Q: What does r²SCAN give for the point defect V<sub>O</sub><sup>0</sup> (2-fold site) in LiCa<sub>2</sub>ReO<sub>6</sub> (No. 12) (40-atom simulation cell)?
A: The net spin moment of the cell is 2 μB.

Task: estimate the r²SCAN result for the point defect Se<sub>Br</sub> in a sheet of ScBr<sub>3</sub> (with 16.7% selenium).
Answer: net spin moment of the cell 1 μB and largest spin moment on one atom 0.644 μB

Task: estimate the r²SCAN result for the point defect Al<sub>C</sub> in MgSnC<sub>2</sub>O<sub>6</sub> (No. 148) (on 1 of 14 sublattice sites).
Answer: net spin moment of the cell 1 μB and largest spin moment on one atom 0.065 μB

Q: What does r²SCAN+D3(BJ) give for Sb substituting for Cu in delafossite YCuO2 (R-3m) (1 in 7)?
A: The net spin moment of the cell is 2 μB.

Task: estimate the DFT-LDA result for the point defect Bi<sub>Te</sub> in K<sub>3</sub>TeH (No. 221) (on 1 of 8 sublattice sites).
Answer: net spin moment of the cell 0.995 μB

Task: estimate the r²SCAN+rVV10 result for the point defect Cu<sub>i</sub><sup>0</sup> in Zn<sub>7</sub>S<sub>4</sub>Te<sub>3</sub> (No. 160) (42-atom simulation cell) (remark: doubtful: the moment doesn't fit the electron count, so bands are partly filled on this k-mesh).
Answer: net spin moment of the cell 0.556 μB and largest spin moment on one atom 0.081 μB

Task: estimate the GGA-PBEsol result for the point defect P<sub>B</sub> in Ta<sub>2</sub>FeB<sub>2</sub> (No. 127) (on 1 of 12 sublattice sites) (remark: doubtful).
Answer: net spin moment of the cell 10.56 μB

Q: What does r²SCAN give for the point defect Au<sub>Pd</sub> in CsPdCl<sub>3</sub> (No. 72) (on 1 of 8 sublattice sites)?
A: The net spin moment of the cell is 1 μB and the largest spin moment on one atom is 0.443 μB.

Task: estimate the GGA-PBEsol result for the point defect V<sub>Ga</sub><sup>0</sup> (site 1 of 4) in Ga<sub>3</sub>As<sub>2</sub>Sb (No. 146) (24-atom simulation cell) (remark: doubtful).
Answer: net spin moment of the cell 0.194 μB and largest spin moment on one atom 0.025 μB

Q: What does HSEsol give for the point defect S<sub>Te</sub> (site 2 of 5) in TiPt<sub>4</sub>Se<sub>5</sub>Te<sub>5</sub> (No. 156) (on 1 of 15 sublattice sites)?
A: The net spin moment of the cell is 0.077 μB and the largest spin moment on one atom is 0.044 μB.

Task: estimate the r²SCAN+rVV10 result for the point defect P<sub>O</sub> (site 6 of 6) in Ca<sub>2</sub>LaNbO<sub>6</sub> (No. 7) (on 1 of 24 sublattice sites).
Answer: net spin moment of the cell 1 μB and largest spin moment on one atom 0.454 μB

Task: estimate the r²SCAN+D3(BJ) result for Mo substituting for Ta in wolframite InTaO4 (P2/c) (1 in 4).
Answer: net spin moment of the cell 1 μB and largest spin moment on one atom 0.558 μB

Q: What does r²SCAN give for Bi substituting for Ge in Na2BeGeSe4 (I-4) (1 in 4)?
A: The net spin moment of the cell is 1 μB and the largest spin moment on one atom is 0.123 μB.

Task: estimate the N12 result for the point defect S<sub>O</sub> (site 1 of 2) in MoSn<sub>2</sub>O<sub>6</sub> (No. 136) (on 1 of 24 sublattice sites) (remark: doubtful: the moment doesn't fit the electron count, so bands are partly filled on this k-mesh).
Answer: net spin moment of the cell 6.847 μB and largest spin moment on one atom 1.406 μB

Q: What does MGGAC give for the point defect Mn<sub>Sb</sub> (5-fold site) in stibnite Sb<sub>2</sub>S<sub>3</sub> (on 1 of 16 sublattice sites)?
A: The net spin moment of the cell is 3.989 μB and the largest spin moment on one atom is 3.825 μB.

Task: estimate the MGGAC result for Bi substituting for Si in β-cristobalite SiO2 (I-42d) (25% Bi).
Answer: net spin moment of the cell 0.999 μB and largest spin moment on one atom 0.283 μB

Task: estimate the GGA-PBEsol result for the point defect Fe<sub>As</sub> in CdAs<sub>2</sub> (No. 98) (on 1 of 16 sublattice sites).
Answer: net spin moment of the cell 3 μB and largest spin moment on one atom 2.530 μB

Q: What does r²SCAN give for the point defect Cr<sub>Mn</sub> in FrMnF<sub>3</sub> (No. 221) (on 1 of 6 sublattice sites)?
A: The net spin moment of the cell is 1 μB and the largest spin moment on one atom is 4.393 μB.

Q: What does vdW-DF-C09 give for Sn substituting for Bi (12-fold site) in Ba5Bi2O2 (P4/mmm) (1 in 8) (remark: doubtful)?
A: The net spin moment of the cell is 0.000 μB and the largest spin moment on one atom is 0.000 μB.

Task: estimate the mTASK result for the point defect Rh<sub>Ta</sub> in Ta<sub>2</sub>O<sub>5</sub> (No. 65) (on 1 of 12 sublattice sites).
Answer: net spin moment of the cell 2 μB and largest spin moment on one atom 0.972 μB

Task: estimate the BLYP result for Sn substituting for As in In2Al2P3As (Fmm2) (1 in 4) (remark: doubtful).
Answer: net spin moment of the cell 0.148 μB and largest spin moment on one atom 0.038 μB

Task: estimate the DFT-LDA result for the point defect V<sub>K</sub><sup>0</sup> in CsKNiC<sub>4</sub>N<sub>4</sub> (No. 15) (44-atom simulation cell).
Answer: net spin moment of the cell 1 μB and largest spin moment on one atom 0.273 μB

Task: estimate the TM result for the point defect As<sub>Se</sub> (site 4 of 6) in MgCd<sub>3</sub>Zn<sub>2</sub>Se<sub>6</sub> (No. 8) (on 1 of 18 sublattice sites).
Answer: net spin moment of the cell 1 μB and largest spin moment on one atom 0.218 μB

Task: estimate the AM05 result for the point defect Mo<sub>Zr</sub> in orthorhombic SrZrO<sub>3</sub> (No. 62) (with 12.5% molybdenum).
Answer: net spin moment of the cell 2 μB and largest spin moment on one atom 1.366 μB